Simulation summary

According to DFT (r2SCAN), an O atom (bonded to 3 In; 2.57 Å from the defect) at an O vacancy holding two H (charge 0; as two H on metals; the missing O was bonded to 4 In; nearest metals In at 2.0 Å, In at 2.2 Å, In at 2.3 Å, In at 2.4 Å and In at 3.3 Å) in amorphous form of In2O3 (remark: not checked against measurements; a learned potential made the glass; with the core hole its sign may differ) has an initial-state O 1s core-level binding energy shift relative to the O average in the defect-free film of -0.02 eV and an initial-state O 1s core-level binding energy shift relative to the same atom in the defect-free structure of 0.50 eV. According to DFT (r2SCAN), an O atom (bonded to 3 In; 3.80 Å from the defect) at interstitial H (charge -1; as a hydroxyl; nearest metals In at 2.8 Å, In at 2.8 Å, In at 3.0 Å, In at 3.0 Å and In at 3.2 Å) in amorphous In-Ga oxide (In:Ga = 2:1) (remark: not checked against measurements; a learned potential made the glass; metals trap two of the electrons, and in HSE06 such forms are almost never as stable as charge +1; includes a lasting rearrangement of the glass; without the cell's charged background, about 0.2 eV higher per unit of positive charge; with the core hole its sign may differ) has an initial-state O 1s core-level binding energy shift relative to the O average in the defect-free film of -0.39 eV and an initial-state O 1s core-level binding energy shift relative to the same atom in the defect-free structure of -0.05 eV. At the DFT (r2SCAN) level, an O vacancy holding one H (charge +1) in non-crystalline In–Ga–Zn oxide with [In]:[Ga]:[Zn] = 2:1:2 (remark: not checked against measurements; a learned potential made the glass; without the cell's charged background, about 0.2 eV higher per unit of positive charge; with the core hole its sign may differ; some sites include a lasting rearrangement of the glass) shows an initial-state O 1s core-level shift (CLS) in binding energy versus the same atoms in the pristine host, averaged first over O within a 4 Å radius of the defect and then over 21 defect sites of 0.11 eV, a ΔBE(O 1s) (initial state, with defect minus without for the same atoms, mean over O at r ≤ 4 Å from the defect, min over 21 sites) of -0.07 eV and an O 1s core-level shift ΔE_B in the initial-state approximation, averaged over all O within 4 Å of the defect and referenced to those atoms without the defect (highest value among 21 sites) of 0.25 eV. At the DFT (r2SCAN) level, an O atom (bonded to 4 In; 3.69 Å from the defect) at an O vacancy holding two H (charge +2; as one H on metal and a hydroxyl; the missing O was bonded to 2 In and 2 Zn; nearest metals Zn at 1.9 Å, In at 2.1 Å, Zn at 2.6 Å, In at 3.0 Å and In at 3.6 Å) in amorphous In-Zn oxide (In:Zn = 1:1) (remark: not checked against measurements; a learned potential made the glass; without the cell's charged background, about 0.2 eV higher per unit of positive charge; with the core hole its sign may differ) shows an initial-state O 1s core-level binding energy shift relative to the O average in the defect-free film of 0.42 eV and an initial-state O 1s core-level binding energy shift relative to the same atom in the defect-free structure of -0.09 eV. At the DFT (r2SCAN) level, an O atom (bonded to 1 In and 2 Ga; 3.78 Å from the defect) at an O vacancy (charge +2; the missing O was bonded to 1 In, 2 Ga and 1 Zn; nearest metals In at 2.1 Å, Zn at 2.3 Å, Ga at 2.4 Å, Ga at 2.4 Å and In at 2.8 Å) in amorphous In-Ga-Zn oxide (In:Ga:Zn = 1:3:2) (remark: not checked against measurements; a learned potential made the glass; without the cell's charged background, about 0.2 eV higher per unit of positive charge; with the core hole its sign may differ) shows an initial-state O 1s core-level binding energy shift relative to the O average in the defect-free film of -0.04 eV and an initial-state O 1s core-level binding energy shift relative to the same atom in the defect-free structure of -0.04 eV. According to DFT (r2SCAN), an O atom (bonded to 3 Ga; to 3 Ga and 1 Zn without the defect; 2.86 Å from the defect) at an O vacancy holding one H (charge +1; as H on metal; the missing O was bonded to 3 Ga; nearest metals Ga at 1.8 Å, Ga at 1.8 Å, Ga at 2.0 Å, Zn at 2.9 Å and Ga at 3.0 Å) in non-crystalline Ga-Zn oxide of metal composition Ga:Zn = 5:1 (remark: not checked against measurements; a learned potential made the glass; without the cell's charged background, about 0.2 eV higher per unit of positive charge; with the core hole its sign may differ) has an initial-state O 1s core-level binding energy shift relative to the O average in the defect-free film of 0.71 eV and an initial-state O 1s core-level binding energy shift relative to the same atom in the defect-free structure of -0.02 eV. At the DFT (r2SCAN) level, an O atom (bonded to 1 In, 1 Ga and 2 Zn; 3.04 Å from the defect) at interstitial H (charge +1; as a hydroxyl; nearest metals Zn at 2.3 Å, Ga at 2.4 Å, Zn at 2.5 Å, Ga at 2.6 Å and Zn at 3.1 Å) in non-crystalline In–Ga–Zn oxide with [In]:[Ga]:[Zn] = 1:1:4 (remark: not checked against measurements; a learned potential made the glass; includes a lasting rearrangement of the glass; without the cell's charged background, about 0.2 eV higher per unit of positive charge; with the core hole its sign may differ) shows an initial-state O 1s core-level binding energy shift relative to the O average in the defect-free film of 0.05 eV and an initial-state O 1s core-level binding energy shift relative to the same atom in the defect-free structure of 0.12 eV. According to DFT (r2SCAN), an O atom (bonded to 1 In and 3 Zn; 2.77 Å from the defect) at an O vacancy with one H 2.1 Å away (charge -1; as H on metal; the missing O was bonded to 1 In and 3 Zn; the metals nearest to the vacant site are Zn at 1.6 Å, Zn at 1.9 Å, In at 2.0 Å, Zn at 2.7 Å and Zn at 3.3 Å) in non-crystalline In–Ga–Zn oxide with [In]:[Ga]:[Zn] = 3:1:1 (remark: not checked against measurements; a learned potential made the glass; it may ionize in a larger cell; metals trap two of the electrons, and in HSE06 such forms are almost never as stable as charge +1; without the cell's charged background, about 0.2 eV higher per unit of positive charge; with the core hole its sign may differ) has an initial-state O 1s core-level binding energy shift relative to the O average in the defect-free film of -0.08 eV and an initial-state O 1s core-level binding energy shift relative to the same atom in the defect-free structure of 0.10 eV.